Simulation summary

Ag3SnP7 in P21/m / GW (G0W0 from r2SCAN) / calculated Eg (direct) 1.14 eV / Z factor at the valence band edge 0.76 / CBM quasiparticle weight Z 0.78 / calculated band gap with SOC 0.98 eV / calculated minimum direct band gap with spin-orbit coupling 1.14 eV
Nb2PtSe4S2 in C2/m / r2SCAN+rVV10 / C46 -4.7 GPa
LaMg2AgAu4 in R-3m / DFT-r2SCAN / plasma frequency 4.76 eV / root mean square (RMS) electron velocity on the Fermi surface 6.58 ×10⁵ m/s / ρ0 × λ 15.7 ×10⁻¹⁶ Ω m² / min. plasma freq. 3.63 eV / maximum plasma energy ħω_p 5.24 eV / best-axis ρλ 13.5 ×10⁻¹⁶ Ω m²
Ca5Pt4Au in P4/mmm / DFT-r2SCAN / ε2^inter(0.5 eV) 14 / ε2^inter(0.75 eV) 31 / ε2^inter(1 eV) 41 / ε2^inter(1.25 eV) 57 / ε2^inter(1.5 eV) 38 / ε2^inter(2 eV) 12
Na3RuH7 in P42/mnm / DFT-r2SCAN / Pugh's ductility index (B/G) 1.61 / compressional wave velocity 4.74 km/s / speed of sound (transverse waves) 2.77 km/s / Debye velocity 3.07 km/s / Debye temperature (ΘD) 415 K / minimum lattice thermal conductivity κ_min 1.2 W/m·K
V4Mo2O13 in P1 / r2SCAN+U shifted to the HSE06 gap / long-wavelength limit of the optical refractive index n∞ 2.57 / high-frequency dielectric constant 6.58 / refractive index at 589 nm 2.63 / long-wavelength birefringence 0.409 / Δn(589 nm) 0.425 / direct optical absorption onset E_onset at 1 μm⁻¹ 1.37 eV
La3Ni2Pt13 in P6/mmm / DFT-r2SCAN / net magnetization 0.04 Bohr magnetons per atom
MnNiCu14 in Amm2 / DFT-r2SCAN / Bader partial charge averaged over Mn sites 0.68 e / Bader partial charge averaged over Ni sites -0.21 e / Bader partial charge averaged over Cu sites -0.03 e
AgGa3Al6 in Cmc21 / DFT-r2SCAN / plasma frequency 5.46 eV / root mean square (RMS) electron velocity on the Fermi surface 7.46 ×10⁵ m/s / ρ0 × λ 13.3 ×10⁻¹⁶ Ω m² / min. plasma freq. 5.11 eV / maximum plasma energy ħω_p 5.86 eV / best-axis ρλ 11.7 ×10⁻¹⁶ Ω m²
Ho3Ir3Ga8 in Immm / DFT-r2SCAN / E_form -0.75 eV per atom
Ba2SrS3 in Immm / r2SCAN+rVV10 / hole eff. mass (b direction) 0.70 m_0 / mh* along a 1.0 m_0 / hole mass parallel to the c-axis 1.1 m_0
NaTlMg2Cl8 in P2/m / DFT-HSE06 / calculated band gap 2.90 eV